Computed values

formula & symmetry & theory & volume [Å³ per atom] \\
\hline
CoAg4Sn & C2/m & DFT (PBEsol) & 16.5 \\
Y3SbAsSe & C2 & DFT-LDA & 24.6 \\
MnGeF6 & P-1 & HSE06 hybrid DFT & 13.9 \\
Hf3 Pd2 Ti1 & P4mm, no. 99 & r2SCAN meta-GGA & 18.5 \\